According to r2SCAN, MoIr (space group No. 123) has a formation enthalpy of -0.3 eV/atom. At the r2SCAN+rVV10+SOC level, Hf₄ZrC₂N₃ (space group No. 12) (remark: doubtful: it includes the strain energy of another functional's geometry) shows a formation enthalpy of -1.7 eV/atom. At the r2SCAN level, Cs₄AsP₅ (space group No. 8) shows a formation enthalpy of -0.6 eV/atom. At the LDA level, ScSbS3 (space group C2/m) (remark: doubtful: it includes the strain energy of another functional's geometry) shows a formation enthalpy of -1.1 eV/atom. According to r2SCAN-L, Hf₂CuGa (space group No. 225) (remark: doubtful: it includes the strain energy of another functional's geometry) has a formation enthalpy of -0.3 eV/atom. At the r2SCAN+D3(BJ) level, strontium orthostannate (space group No. 138) shows a formation enthalpy of -2.7 eV/atom. At the MACE-MPA-0 (machine-learned potential) level, CaLa₂Cu₂O₆ (space group No. 139) shows a formation enthalpy of -2.4 eV/atom. At the LDA level, Mg4ZnSTe2Se2 (space group P1) (remark: doubtful: it includes the strain energy of another functional's geometry) shows a formation enthalpy of -1.0 eV/atom. According to r2SCAN, Zr₂O (space group No. 164) has a formation enthalpy of -1.9 eV/atom. At the MACE-MPA-0 (machine-learned potential) level, CoPt₃ (space group No. 139) shows a formation enthalpy of -0.1 eV/atom. At the LDA level, TlInZrBr₆ (space group No. 146) (remark: doubtful: it includes the strain energy of another functional's geometry) shows a formation enthalpy of -1.4 eV/atom. At the PBEsol level, Lu4Te2SeS (space group P2/m) shows a formation enthalpy of -1.5 eV/atom. According to MS0, CsAlTe₂ (space group No. 15) (remark: doubtful: it includes the strain energy of another functional's geometry) has a formation enthalpy of -0.9 eV/atom. At the PBEsol level, CsKNaP (space group No. 164) shows a formation enthalpy of -0.3 eV/atom. According to PBEsol, SrScHfPt₂ (space group No. 119) has a formation enthalpy of -0.9 eV/atom. According to PBEsol, Ti₂PdGe₂ (space group No. 127) has a formation enthalpy of -0.7 eV/atom. At the PET-OMat-S (machine-learned potential) level, LaScC (space group No. 59) shows a formation enthalpy of -0.3 eV/atom. According to PBEsol, Rb₄Li₄SeSTe₂ (space group No. 107) has a formation enthalpy of -1.1 eV/atom. According to HSE06, Zr2Sn3MoSe12 (space group P312) (remark: doubtful: it includes the strain energy of another functional's geometry) has a formation enthalpy of -0.7 eV/atom. According to PET-OMat-S (machine-learned potential), Ti₄VGa₃ (space group No. 140) has a formation enthalpy of -0.4 eV/atom. According to rVV10, HfZrS₂Te₂ (space group No. 8) has a formation enthalpy of -1.2 eV/atom. According to OFR2, Nb₅Ge (space group No. 65) (remark: doubtful: it includes the strain energy of another functional's geometry) has a formation enthalpy of -0.2 eV/atom. At the N12 level, Mn2CrCo6Ge3 (space group C2/m) (remark: doubtful: it includes the strain energy of another functional's geometry) shows a formation enthalpy of -0.3 eV/atom. According to r2SCAN, CeNiAl₃Si (space group No. 8) has a formation enthalpy of -0.5 eV/atom. According to SOGGA11, CoIr3Pt4Si4 (space group I-42m) has a formation enthalpy of -0.4 eV/atom. At the N12 level, Ta₄TiC₅ (space group No. 71) (remark: doubtful: it includes the strain energy of another functional's geometry) shows a formation enthalpy of -0.7 eV/atom. At the SevenNet-0+D3(BJ) (machine-learned potential) level, a 2D sheet of BaBi₂O₄ (space group No. 166) (1 monolayer) shows a formation enthalpy of -1.7 eV/atom. At the rev-vdW-DF2 level, a 2D sheet of H₂CoO₂ (space group No. 164) (1 monolayer) shows a formation enthalpy of -0.8 eV/atom. At the r2SCAN level, K₃AgH₄ (space group No. 44) shows a formation enthalpy of -0.2 eV/atom. According to PET-OMat-S (machine-learned potential), PtNiAgAl₃ (space group No. 156) has a formation enthalpy of -0.4 eV/atom. According to BEEF-vdW, Ni3Ge2 (space group Pmma) (remark: doubtful: it includes the strain energy of another functional's geometry) has a formation enthalpy of -0.3 eV/atom. At the SCAN level, Ba₂Pb₂HfZr₃O₁₂ (space group No. 115) (remark: doubtful: it includes the strain energy of another functional's geometry) shows a formation enthalpy of -3.2 eV/atom.